intermetallic TaRh2Cu (Pmmm, no. 47) by r²SCAN (remark: without LO-TO splitting) -> highest Γ-point phonon frequency 234 cm⁻¹
B7P2As3Sb2 (R3m, no. 160) by r²SCAN (remark: without LO-TO splitting) -> highest Γ-point phonon frequency 779 cm⁻¹
strontium platinum germanide SrPtGe3 (I4mm, no. 107), pressurized to 5 GPa by r2SCAN+rVV10 -> calculated band gap 0.00 eV [experiment: SrPtGe3 (BaNiSn3 type, I4mm) at ambient pressure: band gap 0 eV (a metal, no gap)]
titanium silver telluride Ti6AgTe2 (P-62m, no. 189) by GGA-PBEsol -> E_form -0.30 eV per atom
strontium manganese lead germanide Sr2Mn4PbGe3 (Amm2, no. 38) by GGA-PBEsol (remark: without LO-TO splitting) -> highest Γ-point phonon frequency 281 cm⁻¹
intermetallic HfAu2 (I4/mmm, no. 139) by GGA-PBEsol (remark: without LO-TO splitting) -> highest Γ-point phonon frequency 149 cm⁻¹
ordered KAgSe0.5Te0.5 (P-6m2, no. 187) by MACE-MPA-0 (machine-learned potential) -> GH 12.51 GPa, Hill-averaged Young's modulus 31.51 GPa, c11 63.99 GPa, c12 31.92 GPa, c13 6.34 GPa, c33 21.16 GPa
V4SiTe8 (F-43m) by SevenNet-l3i5 (machine-learned potential) (remark: without LO-TO splitting) -> highest Γ-point phonon frequency 246 cm⁻¹
IrRu3 (Pmmm) by PET-OMAD-S (machine-learned potential) -> volume 13.5 Å³ per atom
Rh2PdZn3 (P4/mmm) by PET-OMAD-S (machine-learned potential) -> volume 13.3 Å³ per atom
intermetallic Cu3Sn (I4/mmm, no. 139) by r²SCAN -> density 9.177 g/cm^3, average nearest-neighbour interatomic distance 2.696 Å, lattice parameter a 3.853 Å, unit-cell parameter c 7.542 Å, average Sn-site bond length (12 nearest neighbors) 2.705 Å [experiment: Cu3Sn (orthorhombic Cu3Ti type, Pmmn): density 8.9 g/cm³]
ordered In0.75Ga0.25P0.25As0.75 (R3m, no. 160) by MACE-MPA-0 (machine-learned potential) -> volume 27.6 Å³ per atom
intermetallic Ta3Ir4Cu (Pmmm, no. 47) by HSE -> volume 15.1 Å³ per atom
intermetallic YNi4Sn (Cmmm, no. 65) by r²SCAN -> density 8.166 g/cm^3, average nearest-neighbour interatomic distance 2.524 Å, lattice parameter a 5.010 Å, unit cell dimension b 8.813 Å, unit-cell parameter c 4.075 Å, average Sn-site bond length (8 nearest neighbors) 2.572 Å
LaLuZrGa2 (I-4m2) by AM05 -> E_form -0.41 eV per atom
ordered Ba0.5Ca0.5S (R-3m, no. 166) by GGA-PBEsol -> volume 26.8 Å³ per atom
ordered HfTe0.75Se0.25 (C2, no. 5) by GGA-PBEsol -> E_form -0.82 eV per atom
ordered Ga0.8Al0.2Sb (Imm2, no. 44) by HSE -> calculated band gap 1.01 eV [experiment: Ga0.8Al0.2Sb (alloy, F-43m): band gap 0.94 eV (300 K, cast ingot, p-type 8.6e17 to 2.8e18 cm-3, optical)]
potassium manganese telluride KMnTe2 (I-4m2, no. 119) by GGA-PBEsol -> magnetic moment 1.00 μ_B/atom
cesium potassium sodium phosphide CsKNaP (P-3m1, no. 164) by r²SCAN -> volume 35.0 Å³ per atom
titanium indium carbide Ti2InC (P6_3/mmc, no. 194) by rev-vdW-DF2 -> average DOS within approximately ±0.2 eV of the Fermi level 0.322 states/eV per atom
TiSi2S6 (P-31m, no. 162) by HISS -> bulk modulus B 123 GPa
radium strontium selenide RaSr2Se3 (P-3m1, no. 164) by GGA-PBEsol -> calculated band gap 1.95 eV
calcium lead telluride CaPbTe2 (P4/mmm, no. 123) by LDA -> E_form -1.07 eV per atom
zirconium platinum boride ZrPt3B (Pm-3m, no. 221) by rSCAN -> average DOS within approximately ±0.2 eV of the Fermi level 0.828 states/eV per atom
ordered Ba0.5Sr0.5Pb2Te3 (C2/m, no. 12), uniaxial strain ∥ [010]: -3.6% by r²SCAN -> ⟨ε∞⟩ 12.92, static refractive index n(0) averaged over directions 3.595
intermetallic VNb5 (Cmmm, no. 65), pressurized to 7.5 GPa by r²SCAN -> average DOS within approximately ±0.2 eV of the Fermi level 1.471 states/eV per atom
Ga7P2As4Sb (R3m, no. 160) by PET-OMAD-S (machine-learned potential) -> E_form -0.29 eV per atom
ZrCu2Zn (Fm-3m) by WC -> average DOS within approximately ±0.2 eV of the Fermi level 0.316 states/eV per atom, average Fermi velocity 5.646 10⁵ m/s, c11 197.9 GPa, c12 129.4 GPa
Na2CdGeTe2Se2 (C2, no. 5) by PET-OMAD-S (machine-learned potential) -> GH 11.80 GPa, Hill-averaged Young's modulus 30.82 GPa, Poisson's ratio νH in the Hill approximation 0.306, longitudinal sound velocity vl (polycrystalline) 2.957 km s⁻¹, transverse wave speed cT in a polycrystalline solid 1.564 km s⁻¹, Debye temperature from elastic wave velocities 172.0 K
intermetallic MgPt2In (I4/mmm, no. 139) by optB88-vdW -> lowest optical-branch frequency at the BZ center (negative for an imaginary mode) 71.35 cm⁻¹
GaMoO4F (P4/nmm, no. 129) by HSE -> volume 13.1 Å³ per atom